We ran DD-PBE0 on r2SCAN+rVV10 geometries on a (110) superlattice of perovskite BaTiO3 and BaZrO3 (2 and 2 cation planes in turn, stress-free, space group Pma2) (remark: not checked against measurements) and found that its calculated E_g is 4.03 eV. We ran DFT (r2SCAN) on interstitial H in amorphous In-Hf-Zn oxide (In:Hf:Zn = 3:1:2) (charge -1, as a hydroxyl whose O is bonded to Zn at 1.98 Å, In at 2.10 Å, In at 2.27 Å, with the next O 1.86 Å from H) (remark: a learned potential made the glass; this method's wavenumbers just missed their lab check) and found that its ν_O-H (harmonic) is 3452 cm⁻¹, its R_O-H is 0.978 Å and its H Bader charge is 0.59 e. When a shorted metal-ferroelectric-metal structure of Pca2_1 Hf0.5Zr0.5O2(001) with Mo(110) as top and bottom electrodes (monodomain layer 8 cation planes thick, ordered cation sublattice, abrupt junctions, bcc Mo strained to be commensurate with the layer, P measured from cubic fluorite, H-rich upper interface (1/2 extra per outermost cation), polarized toward it) is calculated with RPBE on r2SCAN+rVV10 geometries (remark: not checked against measurements), the normal component of the electric field within the film (negative if directed against the polarisation) is 1.7 MV/cm. We ran PBE0-D3(BJ)//ωB97X-D3(BJ) on the gas-phase abstraction MoH2(EtCp)2 + H → MoH2(cyclo[C(CHCH3)CHCHCHCH])(EtCp) + H2 (remark: the same calculation in ωB97M-V missed its lab check on transition metals' reaction enthalpies) and found that its enthalpy of reaction at 298 K is -59.4 kJ/mol. We ran optB86b-vdW on r2SCAN geometries on Hf diffusing by the vacancy mechanism in molybdenum monocarbide (MoC) in P-6m2 (substituting for Mo, as a complex with a vacant Mo site) (remark: not checked against measurements) and found that its E_b(solute–vacancy), with E_b > 0 for attraction is 0.42 eV. When the reaction La(SCH3)* + F* + CH3SH(g) → La(SCH3)2* + HF(g) at a top La atom (originally bonded to 9 F) on LaF3(0001) facet (surface area of 1.33 nm² per cell) is calculated with HSE06-D3(BJ)//r2SCAN+rVV10 (remark: not checked against measurements), the reaction energy of the ligand's uptake is 0.41 eV. When ML GaS atop polar ML CuGaP2Se6 (√3×√3/1×1 supercell, twist angle 30°, polar layer strained to match, its polarization pointing toward GaS, which is on its Cu side) is calculated with r2SCAN+rVV10 (remark: not checked against measurements), the CBO (GaS CBM minus polar-layer CBM) is 0.344 eV and the GaS CB edge vs. vacuum below the polar layer is -4.068 eV. When a Ga atom (bonded to 4 O at 1.82 to 1.88 Å) in indium gallium oxide (amorphous, 1 In per 2 Ga) (defect-free quenched configuration #7) is calculated with HSE06 on r2SCAN geometries (remark: such values missed their lab check; a learned potential made the glass), the C_Q(⁷¹Ga) is -20.3 MHz. When the reaction MoCp(CO)2(NO)* → MoCp(CO)(NO)* + CO* on Mo(110) precovered with 4.6 NH per nm² (in-plane cell area 1.75 nm²) is calculated with harmonic transition-state theory on r2SCAN+rVV10//rev-vdW-DF2 (remark: the same calculation in rev-vdW-DF2 missed its lab check on clean surfaces' barriers; an adsorbed state may be short-lived; may be too fast, as any rise to the separated fragments isn't counted), the log10 of the rate constant of the forward reaction in s⁻¹ at 200 °C is 8.4, the log10 of the rate constant of the forward reaction in s⁻¹ at 300 °C is 9.2 and the log10 of the rate constant of the forward reaction in s⁻¹ at 400 °C is 9.8. When an ordered alloy with Sc on 1 of 16 Ru sites in ruthenium (Ru) in P6_3/mmc (cell formula Ru15Sc, SG P-6m2, charge 0, tensile axis [0001], other σ_ij = 0) is calculated with DFT-PBEsol, the true stress in tension at 1% strain is 4.87 GPa, the true stress in tension at 2.5% strain is 11.6 GPa, the true stress in tension at 5% strain is 21.1 GPa, the true stress in tension at 7.5% strain is 28.4 GPa, the true stress in tension at 10% strain is 32.5 GPa and the true stress in tension at 12.5% strain is 33.9 GPa. We ran rev-vdW-DF2 on a bilayer of WSSe (S-W-Se from the bottom) on WSSe (Se-W-S from the bottom) midway between AbA BcB and AbA CaC stacking (at +4% biaxial strain, sites lettered from the bottom, anions in capitals) (remark: not checked against measurements; sensitive to the choice of valence shells) and found that its E − E(AbA BcB) is 19.01 meV per unit cell and its distance from the top atomic plane of the lower layer to the bottom atomic plane of the upper layer is 3.071 Å. We ran BEEF-vdW on rev-vdW-DF2 geometries on an ordered monolayer of the carboxylic acid C7HF5O2 (R-COOH → RCOO* + ½ H2, R = pentafluorophenyl) on bare (110)-oriented NiAl surface (molecules packed at 4.33 per nm², 2 to a cell) (remark: this kind of calculation missed its lab check; such changes were mostly too negative) and found that its Φ_coated − Φ_uncoated is -0.03 eV. When a metal with a share of the trapped electrons at an O vacancy (charge 0) in glassy In2O3 is calculated with HSE06 ΔSCF on r2SCAN geometries (remark: not checked against measurements; a learned potential made the glass; most sites may ionize in a larger cell; some sites aren't minima in HSE06; some sites include a lasting rearrangement of the glass), the average In 3d binding energy shift for 37 sites occupied by In, with respect to the In average in the defect-free film is -0.34 eV, the In 3d BE shift vs. the defect-free film's In mean (lowest of 37 In sites) is -0.98 eV, the In 3d core-level shift (CLS) from the mean In 3d BE of the defect-free film, maximum across the 37 sites that are In is 0.18 eV, the 1-sigma scatter of the In 3d core-electron binding energy shift (ΔCEBE) across 37 sites where the atom concerned is indium is 0.22 eV, the In 3d BE shift vs. the defect-free film's In mean (average of the 5 sites with 3 O as bonded neighbors) is -0.47 eV and the In 3d BE shift vs. the defect-free film's In mean (average of the 21 sites with 4 O as bonded neighbors) is -0.32 eV. We ran RPBE//rev-vdW-DF2 on the reaction SiH2Br2* → SiH2Br* + Br* on Si-terminated ZrSi2(021) (axes c < a < b) (remark: not checked against measurements) and found that its reaction energy E_rxn, non-interacting separate adsorbates is -1.42 eV. When an O atom (bonded to 2 In and 2 Ga; 3.38 Å from the defect) at an O vacancy holding one H (charge -1; as H on metal; the missing O was bonded to 4 In; nearest metals In at 2.0 Å, In at 2.2 Å, In at 2.4 Å, In at 2.6 Å and Ga at 3.4 Å) in indium gallium oxide (amorphous, 2 In per 1 Ga) is calculated with LAK on r2SCAN geometries (remark: such values missed their lab check; a learned potential made the glass; it may ionize in a larger cell; metals trap two of the electrons, and in HSE06 such forms are almost never as stable as charge +1; includes a lasting rearrangement of the glass; the sign means little, as η is near 1), the NQCC C_Q for ¹⁷O is -2.82 MHz. We ran DFT (r2SCAN) on a Ga dangling bond back-bonded to three As atoms near the Al2O3/In0.5Ga0.5As(110) interface (1.2 Å into the In0.5Ga0.5As from interface 1, the upper (110) face of In0.5Ga0.5As against Al2O3, total charge 0, reaction: Ga-H + H2O → Ga-OH + H2) (remark: one path at one site in one model; not checked against measurements) and found that its ΔE‡ (forward) is 0.81 eV. When an O atom (bonded to H and O; donating an H bond to O) of intact adsorbed H2O2 on hydroxylated anatase TiO2(001) surface (4.7 terminal OH/nm²) (areal coverage of 0.78 per square nanometer) is calculated with PBEsol ΔSCF on r2SCAN+rVV10 geometries (remark: not checked against measurements; the real surface's full reconstruction is left out; less sure, as electrons probably drifted into a level that the hole pulls down), the ΔE_B(O 1s) relative to gas-phase H2O2 (O bonded to H and O) is -1.74 eV. We ran transition-state theory on HSE06-D3(BJ)//r2SCAN+rVV10 with a CCSD(T) cluster correction on the etch step (*O)3Si(OH) + HF(g) → (*O)2SiF(OH) + *OH (HF breaking the Si-O back bond, with a neighbouring group of the surface as the proton's relay) on (10-10) face of α-quartz SiO2 carrying 7.6 vicinal silanol groups per nm² (simulation cell of 1.31 nm²) (remark: r2SCAN+rVV10 missed its lab check on barriers) and found that its log10 of the forward rate per vacant site (s⁻¹) from the gas at a reactant partial pressure of 1 Torr and 25 °C is -27.4, its log10 of the forward rate per vacant site (s⁻¹) from the gas at a reactant partial pressure of 1 Torr and 250 °C is -14.9, its log10 of the forward rate per vacant site (s⁻¹) from the gas at a reactant partial pressure of 1 Torr and 600 °C is -8.2, its log10 of the elementary-step rate constant in s⁻¹ from the adsorbed state at T = 25 °C is -26.8, its log10 of the elementary-step rate constant in s⁻¹ from the adsorbed state at T = 250 °C is -10.2 and its log10 of the elementary-step rate constant in s⁻¹ from the adsorbed state at T = 600 °C is -1.3. We ran HISS on an O vacancy near the interface of nitrided SiO2 on 4H-SiC(11-20) (z = 2.6 Å into a-SiO2 (z = 0 at interface 1), bonding neighbors: 2 Si) (remark: one site in one model; its rebonding leaves an atom further out short of a bond; not converged with the cell's size; a charge may be bound only by the small cell; the same calculation in HSE06 missed its lab check) and found that its U_eff (q = +1) is -2.26 eV. When interfacial diffusion of S at the Ir(111)/α-Al2O3(0001) coincidence interface with Al termination (3:1 coincidence cell, rotation angle 30°, Al2O3 strained by -1.1% and -1.1%) is calculated with RPBE (remark: the same calculation in r2SCAN missed its lab check; an idealized interface; the cell's two interfaces act on each other across the thin layer), the Arrhenius activation energy for diffusion along [-101], including any point-defect formation term is 1.99 eV, the Arrhenius activation energy for diffusion along [1-21], including any point-defect formation term is 1.99 eV, the activation energy difference relative to bulk diffusion, along the easiest direction is -0.63 eV and the E_a,gb(min) − E_a,bulk + ΔE_seg is -2.03 eV. When GaN (wurtzite), Zn content 8.33% and Ti content 8.33% of cation sites ((0001)-oriented film at +2% biaxial strain, single Ga40Zn4Ti4N48 special quasirandom structure, lowest unconstrained polarization-switching path found for 48 formula units) is calculated with HSE06 on r2SCAN+rVV10 geometries, the calculated E_g (at the transition state) is 2.75 eV. We ran RPBE//rev-vdW-DF2 on MoO2Cl on Si-terminated Mo3Si(110) with 11.8 O atoms per nm² preadsorbed (in-plane cell area 1.35 nm²) (remark: the same calculation in rev-vdW-DF2 missed its lab check on clean surfaces; the surface itself rearranges; the layer rearranges into a higher form than its reference, and a lower one may exist; the layer has a lower arrangement that the search missed) and found that its ΔE_ads (negative for stable adsorption) is -1.91 eV. When Sn–O bond cleavage in Sn(OH)3-OSn(OH)3 (SnO2 cluster model) by HO2⁻ in aqueous solution with the anion's O–O bond left intact (plus 3 explicit H2O, etchant conc. 1 M, route beginning with attachment of the incoming group to the metal) is calculated with ωB97M-V/SMD//B3LYP-D4 (remark: this method missed its lab check; rough, as its top isn't a saddle; the metal has fewer neighbors than in many solids, so may react far more easily than its film; the metal may hold too few waters; ωB97M-V's barriers on metals are below measured ones; forms with a further bridge, which can be much lower, were left out), the free energy of activation ΔG_act (25 °C, max. rise from reactants or any prior minimum) is 44.7 kJ/mol and the lg(k/s⁻¹) per bond from Eyring theory at 25 °C and c(etchant) = 1 mol/L is 5.0. When the reaction Co(CO)2* → Co(CO)* + CO* on the Al/Co termination of CoAl(110) precovered by AlCl at 5.5 per nm² (in-plane cell area 0.91 nm²) is calculated with rev-vdW-DF2 (remark: this method missed its lab check on clean surfaces' barriers; the layer rearranges into a higher form than its reference, and a lower one may exist; no saddle, as the path falls straight to the products; the top lies below the separated reactants or products), the peak energy of the proposed reaction pathway with respect to the adsorbed reactant is -0.01 eV.